DFT results

crystal & case & functional & remark & result \\
\hline
a-SiO2 with 4.1 F/nm² & reaction MoOCl4 → MoOCl4* (with its Mo=O added across a bond of the surface's Si, which opens), 1.45 nm² surface unit cell, gas-phase pressure of 10 Pa & transition-state theory on r2SCAN+rVV10 & this method missed its lab check on sticking probabilities; a higher saddle may lie on the way; one patch of a glass that a learned potential made; the slab has a lower form; with estimated vibrations & log10 A (s⁻¹), reaction from the adsorbed state, 250 °C 12.1; log10 k_fwd (k_fwd in s⁻¹, adsorbed reactant) at 250 °C -0.4 \\
non-crystalline HfO2 with 6.7 surface OH groups per square nanometer & reaction O-[C3H9Si]* + InMe3 → O-InMe2* + [C3H9Si]Me (InMe3 = trimethylindium) at a full inhibitor layer of (dimethylamino)trimethylsilane (bound by SiMe3(NMe2) + H* → SiC3H9* + C2H7N; 2.5 per nm²), 1.19 nm² surface unit cell, gas-phase pressure of 10 Pa & transition-state theory on r2SCAN+rVV10 & not checked against measurements; from a constrained structure, not a true saddle; one patch of a glass that a learned potential made; with estimated vibrations & log10 A (s⁻¹), reaction from the adsorbed state, 250 °C 13.2; log10 k_fwd (k_fwd in s⁻¹, adsorbed reactant) at 250 °C -3.9 \\
bare ruthenium(0001) & reaction HfCl4 → HfCl3* + Cl* at a full inhibitor layer of methanesulfonic acid (bound by MeSO3H → CH3SO3* + ½ H2; 5.7 per nm²), less one molecule per cell,, 1.57 nm² surface unit cell, gas-phase pressure of 10 Pa & transition-state theory on r2SCAN+rVV10 & not checked against measurements; a lower path may exist; an inhibitor lifts off the surface, over an unknown barrier; from a constrained structure, not a true saddle; includes a rearrangement of the surface; the inhibitors move aside, over an unknown barrier; the top may be a constrained point on the way into the layer; with estimated vibrations & log10 A (s⁻¹), reaction from the adsorbed state, 250 °C 13.2; log10 k_fwd (k_fwd in s⁻¹, adsorbed reactant) at 250 °C 1.1 \\
hydroxylated ZrO2(-111) in the monoclinic phase, with 4.5 bridging OH/nm² & reaction O-[C3H9Si]* + MoO2Cl2 → O-MoO2Cl* + [C3H9Si]Cl at a full inhibitor layer of (dimethylamino)trimethylsilane (bound by SiMe3(NMe2) + H* → SiC3H9* + C2H7N; 3.0 per nm²), 1.33 nm² surface unit cell, gas-phase pressure of 10 Pa & transition-state theory on r2SCAN+rVV10 & not checked against measurements; from a constrained structure, not a true saddle; the top may be a constrained point on the way into the layer; with estimated vibrations & log10 A (s⁻¹), reaction from the adsorbed state, 400 °C 10.6; log10 k_fwd (k_fwd in s⁻¹, adsorbed reactant) at 400 °C 3.9; log10 γ (γ = reaction probability per collision) at 400 °C -11.4 \\
bare cubic TaN(100), distorted & reaction [C5H14NSi]* + Hf(NMe2)4 → NMe2* + [C5H14NSi]Hf(NMe2)3* (Hf(NMe2)4 = tetrakis(dimethylamido)hafnium) at a full inhibitor layer of (dimethylamino)trimethylsilane (bound by SiMe3(NMe2) → SiC5H14N* + ½ H2; 1.9 per nm²), 1.54 nm² cell, gas at 10 Pa & transition-state theory on r2SCAN+rVV10 & not checked against measurements; an upper limit; from a constrained structure, not a true saddle; its electronic state is in doubt; the ideal slab's distortion is peculiar to this cell; the true top may be higher; with estimated vibrations & log10 A (s⁻¹), reaction from the adsorbed state, 250 °C 6.6; log10 k_fwd (k_fwd in s⁻¹, adsorbed reactant) at 250 °C -18.5 \\
model of the native oxide film on cobalt, wurtzite CoO(0001) with bridging OH at a surface density of 5.7 nm⁻² & reaction O-[C3H9Si]* + Ru(EtCp)2 → O-Ru(EtCp)* + [C3H9Si]EtCp (Ru(EtCp)2 = bis(ethylcyclopentadienyl)ruthenium) at a full inhibitor layer of (dimethylamino)trimethylsilane (bound by SiMe3(NMe2) + H* → SiC3H9* + C2H7N; 2.8 per nm²), 1.40 nm² surface unit cell, gas-phase pressure of 10 Pa & transition-state theory on r2SCAN+rVV10 & not checked against measurements; from a constrained structure, not a true saddle; with estimated vibrations & log10 A (s⁻¹), reaction from the adsorbed state, 250 °C 13.3; log10 k_fwd (k_fwd in s⁻¹, adsorbed reactant) at 250 °C -46.6 \\
bare TiN(100) & reaction SiMe2(nOct)(NMe2) → C12H28NSi* + H* (by C-H scission, with the H going to the surface's N; SiMe2(nOct)(NMe2) = (dimethylamino)dimethyl(octyl)silane), 1.78 nm² cell, gas at 10 Pa & transition-state theory on r2SCAN+rVV10 & this method missed its lab check on sticking probabilities; crowded by its periodic images; with estimated vibrations & log10 A (s⁻¹), reaction from the adsorbed state, 250 °C 12.6; log10 k_fwd (k_fwd in s⁻¹, adsorbed reactant) at 250 °C 2.4 \\
bare tungsten(110) & reaction [C8H17S]* + Hf(NMe2)4 → NMe2* + [C8H17S]Hf(NMe2)3 (Hf(NMe2)4 = tetrakis(dimethylamido)hafnium) at a full inhibitor layer of 1-octanethiol (bound by OctSH → C8H17S* + ½ H2; 6.1 per nm²), less one molecule per cell,, 1.48 nm² surface unit cell, gas-phase pressure of 10 Pa & transition-state theory on r2SCAN+rVV10 & not checked against measurements; an inhibitor lifts off the surface, over an unknown barrier; from a constrained structure, not a true saddle; with estimated vibrations & log10 A (s⁻¹), reaction from the adsorbed state, 250 °C 8.5; log10 k_fwd (k_fwd in s⁻¹, adsorbed reactant) at 250 °C -50.2 \\
Si0.5Ge0.5(100)-(2×1), with one H on each dimer atom & reaction Si-H* + Hf(NMe2)4 → Si-NMe2* + HfH(NMe2)3 (Hf(NMe2)4 = tetrakis(dimethylamido)hafnium), 1.22 nm² cell, gas at 10 Pa & transition-state theory on r2SCAN+rVV10 & this method missed its lab check on sticking probabilities; an approximate top, which may be no true saddle; one random arrangement of the alloy; with estimated vibrations & log10 A (s⁻¹), reaction from the adsorbed state, 250 °C 11.3; log10 k_fwd (k_fwd in s⁻¹, adsorbed reactant) at 250 °C 4.2 \\
bare copper(111) & reaction Co(CO)3(NO) → Co(CO)3* + NO* at a full inhibitor layer of aniline (bound by aniline → C6H6N* + ½ H2; 5.4 per nm²), less one molecule per cell,, 1.48 nm² surface unit cell, gas-phase pressure of 10 Pa & transition-state theory on r2SCAN+rVV10 & not checked against measurements; from a constrained structure, not a true saddle; the top may be a constrained point on the way into the layer; with estimated vibrations & log10 A (s⁻¹), reaction from the adsorbed state, 250 °C 12.1; log10 k_fwd (k_fwd in s⁻¹, adsorbed reactant) at 250 °C 2.2 \\
bare Mo(110) & reaction Al(iBu)3 → C12H26Al* + H* (by C-H scission; Al(iBu)3 = triisobutylaluminium) at a full inhibitor layer of aniline (bound by aniline → C6H6N* + ½ H2; 2.6 per nm²), 1.54 nm² cell, gas at 10 Pa & transition-state theory on r2SCAN+rVV10 & not checked against measurements; from a constrained structure, not a true saddle; with estimated vibrations & log10 A (s⁻¹), reaction from the adsorbed state, 250 °C 11.9; log10 k_fwd (k_fwd in s⁻¹, adsorbed reactant) at 250 °C -16.2 \\
β-Si3N4(0001) with 6.0 OH and 6.0 NH per nm², carrying the product of Mo(cht)(CO)3 → Mo(cht)(CO)2* + CO & reaction Mo(cht)(CO)2* + H2 → Mo(cht)(CO)(H2)* + CO, 1.50 nm² cell, gas at 10 Pa & transition-state theory on r2SCAN+rVV10 & not checked against measurements; a lower path may exist; the precursor's own reaction is doubtful; the slab has a lower form & log10 A (s⁻¹), reaction from the adsorbed state, 250 °C 10.5; log10 k_fwd (k_fwd in s⁻¹, adsorbed reactant) at 250 °C -4.7 \\
bare TiC(100) & reaction Ru(dmbd)(CO)3 → C9H9O3Ru* + H* (by C-H scission; Ru(dmbd)(CO)3 = tricarbonyl(2,3-dimethylbutadiene)ruthenium), 1.21 nm² cell, gas at 10 Pa & transition-state theory on r2SCAN+rVV10 & this method missed its lab check on sticking probabilities; with estimated vibrations & log10 A (s⁻¹), reaction from the adsorbed state, 250 °C 14.2; log10 k_fwd (k_fwd in s⁻¹, adsorbed reactant) at 250 °C 0.8 \\
(0001) facet of hexagonal La2O3 bearing 10.0 hydroxyl (OH) groups per square nanometer & reaction O-H* + Ru(EtCp)2 → O-Ru(EtCp)* + EtCpH (Ru(EtCp)2 = bis(ethylcyclopentadienyl)ruthenium) at a full inhibitor layer of butanethiol (bound by BuSH + OH* → C4H9S* + H2O; 5.8 per nm²), less one molecule per cell,, 1.20 nm² surface unit cell, gas-phase pressure of 10 Pa & transition-state theory on r2SCAN+rVV10 & not checked against measurements; from a constrained structure, not a true saddle; the slab has a lower form; the surface has many forms, and lower ones may exist; with estimated vibrations & log10 A (s⁻¹), reaction from the adsorbed state, 250 °C 12.8; log10 k_fwd (k_fwd in s⁻¹, adsorbed reactant) at 250 °C -54.8 \\
amorphous WO3 with 4.1 OH per nm² (a model of tungsten's native oxide) & reaction C5H13O2Si* + H2 → C5H14O2Si + H* at a full inhibitor layer of trimethoxy(propyl)silane (bound by Si(nPr)(OMe)3 + H* → SiC5H13O2* + CH4O; 2.0 per nm²), 1.46 nm² cell, gas at 10 Pa & transition-state theory on r2SCAN+rVV10 & this method missed its lab check on layers' densities and losses; one patch of a glass that a learned potential made; the saddle covers only part of the step; with estimated vibrations & log10 A (s⁻¹), reaction from the adsorbed state, 250 °C 10.0; log10 k_fwd (k_fwd in s⁻¹, adsorbed reactant) at 250 °C -13.4 \\
bare platinum(111) & reaction Ru(tmm)(CO)3 → C7H5O3Ru* + H* (by C-H scission; Ru(tmm)(CO)3 = tricarbonyl(trimethylenemethane)ruthenium) at a full inhibitor layer of butylphosphonic acid (bound by BuPO3H2 → PC4H10O3* + ½ H2; 4.8 per nm²), 1.67 nm² surface unit cell, gas-phase pressure of 10 Pa & transition-state theory on r2SCAN+rVV10 & not checked against measurements; from a constrained structure, not a true saddle; with estimated vibrations & log10 A (s⁻¹), reaction from the adsorbed state, 250 °C 11.8; log10 k_fwd (k_fwd in s⁻¹, adsorbed reactant) at 250 °C -37.6 \\
amorphous MoO3, OH coverage 4.1 nm⁻² (native MoOx model) & reaction O-H* + Ru(EtCp)2 → O-Ru(EtCp)* + EtCpH (Ru(EtCp)2 = bis(ethylcyclopentadienyl)ruthenium) at a full inhibitor layer of (dimethylamino)trimethylsilane (bound by SiMe3(NMe2) + H* → SiC3H9* + C2H7N; 2.7 per nm²), 1.46 nm² surface unit cell, gas-phase pressure of 10 Pa & transition-state theory on r2SCAN+rVV10 & not checked against measurements; a surface atom is drawn up, over an unknown barrier; an unconfirmed saddle; one patch of a glass that a learned potential made; with estimated vibrations & log10 A (s⁻¹), reaction from the adsorbed state, 250 °C 13.2 \\
bare cobalt(0001) & reaction Hf(NMe2)4 → Hf(NMe2)3* + NMe2* (Hf(NMe2)4 = tetrakis(dimethylamido)hafnium) at a full inhibitor layer of butylphosphonic acid (bound by BuPO3H2 → PC4H10O3* + ½ H2; 5.4 per nm²), 1.47 nm² surface unit cell, gas-phase pressure of 10 Pa & transition-state theory on r2SCAN+rVV10 & not checked against measurements; a surface atom is drawn up, over an unknown barrier; from a constrained structure, not a true saddle; the top may be a constrained point on the way into the layer; with estimated vibrations & log10 A (s⁻¹), reaction from the adsorbed state, 250 °C 9.9; log10 k_fwd (k_fwd in s⁻¹, adsorbed reactant) at 250 °C -38.1 \\